Calculated properties

Compound & Case & Functional & Remark & Result \\
\hline
amorphous ternary oxide containing gallium and zinc in a mole ratio of 2 to 1 & Ga atom (bonded to 4 O; 3.17 Å from the defect) at an O vacancy with two H 3.4 and 5.8 Å away (charge +2; as one H on metal and a hydroxyl; the missing O was bonded to 2 Ga and 1 Zn; the metals nearest to the vacant site are Ga at 1.7 Å, Ga at 2.0 Å, Zn at 2.2 Å, Ga at 3.3 Å and Zn at 3.4 Å) & HSE06 on r²SCAN geometries & such values missed their lab check; a learned potential made the glass; includes a lasting rearrangement of the glass & C_Q(⁷¹Ga) -12.2 MHz \\
amorphous In-Ga oxide (In:Ga = 1:1) & Ga atom (bonded to 4 O at 1.81 to 1.88 Å) (the higher in coupling of 2 such), defect-free, quenched sample 7 & LAK on r²SCAN geometries & such values missed their lab check; a learned potential made the glass & C_Q(⁷¹Ga) 19.1 MHz \\
amorphous Ga2O3 & Ga atom (bonded to 4 O; 2.41 Å from the defect) at interstitial H (charge -1; as H on metal; nearest metals Ga at 1.5 Å, Ga at 2.4 Å, Ga at 3.1 Å, Ga at 3.2 Å and Ga at 3.3 Å) & r2SCAN meta-GGA & such values missed their lab check; a learned potential made the glass; usually not the lowest form at this charge; the sign means little, as η is near 1 & C_Q(⁷¹Ga) -10.6 MHz; quadrupole asymmetry parameter η 0.98 \\
amorphous In-Ga oxide (In:Ga = 1:5) & Ga atom (bonded to 4 O and 1 H; to 4 O without the defect; 1.63 Å from the defect) at an O vacancy holding one H (charge -1; as H on metal; the missing O was bonded to 3 Ga; nearest metals Ga at 1.6 Å, Ga at 1.8 Å, Ga at 2.5 Å, Ga at 3.4 Å and Ga at 3.6 Å) & r2SCAN meta-GGA & such values missed their lab check; a learned potential made the glass; metals trap two of the electrons, and in HSE06 such forms are almost never as stable as charge +1 & C_Q(⁷¹Ga) 12.2 MHz; quadrupole asymmetry parameter η 0.35 \\
amorphous ternary oxide containing indium and gallium in a mole ratio of 1 to 2 & Ga atom (bonded to 4 O; 3.92 Å from the defect) at interstitial H (charge -1; as H on metal; nearest metals Ga at 1.7 Å, Ga at 1.9 Å, In at 3.3 Å, Ga at 3.4 Å and Ga at 3.4 Å) & LAK on r²SCAN geometries & such values missed their lab check; a learned potential made the glass; usually not the lowest form at this charge & C_Q(⁷¹Ga) -8.2 MHz \\
amorphous indium gallium zinc oxide with an atomic ratio of In:Ga:Zn = 1:4:1 & Ga atom (neighbours O at 1.90, 1.90, 1.90 and 2.14 Å; H at 1.68 Å; nearest metal Zn at 2.85 Å; 1.68 Å from the defect) at interstitial H (charge -1; as H on metal; nearest metals Ga at 1.7 Å, Zn at 1.9 Å, Zn at 2.6 Å, Ga at 3.1 Å and Ga at 3.3 Å) & HSE06 on r²SCAN geometries & such values missed their lab check; a learned potential made the glass; usually not the lowest form at this charge & C_Q(⁷¹Ga) 18.4 MHz; quadrupole asymmetry parameter η 0.80 \\
amorphous ternary oxide containing gallium and zinc in a mole ratio of 5 to 1 & Ga atom (bonded to 5 O at 1.87 to 2.01 Å), pristine, quenched model 6 & LAK on r²SCAN geometries & such values missed their lab check; a learned potential made the glass; the sign means little, as η is near 1 & C_Q(⁷¹Ga) -8.0 MHz \\
amorphous ternary oxide containing gallium and zinc in a mole ratio of 1 to 1 & Ga atom (bonded to 3 O; to 4 O without the defect; 1.34 Å from the defect) at an O vacancy with one H 3.9 Å away (charge -1; as H on metal; the missing O was bonded to 3 Ga; the metals nearest to the vacant site are Ga at 1.3 Å, Ga at 1.5 Å, Zn at 1.8 Å, Zn at 3.2 Å and Zn at 3.3 Å) & r2SCAN meta-GGA & such values missed their lab check; a learned potential made the glass; metals trap two of the electrons & C_Q(⁷¹Ga) 18.4 MHz; quadrupole asymmetry parameter η 0.67 \\
amorphous ternary oxide containing gallium and zinc in a mole ratio of 1 to 2 & Ga atom (bonded to 4 O; 3.72 Å from the defect) at an O vacancy (charge +2; the missing O was bonded to 1 Ga and 3 Zn; nearest metals Zn at 2.3 Å, Zn at 2.4 Å, Zn at 2.7 Å, Ga at 3.0 Å and Ga at 3.5 Å) & r2SCAN meta-GGA & such values missed their lab check; a learned potential made the glass & C_Q(⁷¹Ga) -19.9 MHz; quadrupole asymmetry parameter η 0.82 \\
amorphous indium gallium zinc oxide with an atomic ratio of In:Ga:Zn = 2:3:1 & Ga atom (bonded to 4 O at 1.82 to 1.85 Å), pristine, quenched model 4 & LAK on r²SCAN geometries & such values missed their lab check; a learned potential made the glass & C_Q(⁷¹Ga) -5.3 MHz \\